Compound	Case	Functional	Remark	Nearest-neighbor distance from adsorbate Mo to surface Mo [Å]	Smallest bond length between Br of the adsorbate and Mo of the surface [Å]	Longest Mo-Br bond length in the adsorbate [Å]
MoBr$_4$ on Si-terminated tetragonal MoSi$_2$(112) with 19.4 preadsorbed Mo atoms per nm²	supercell area of 1.24 nm²	rev-vdW-DF2	a bond is so stretched that an adsorbate may be little more than its pieces; an adsorbed state may be short-lived; it may split as it lands	2.34	2.51	2.92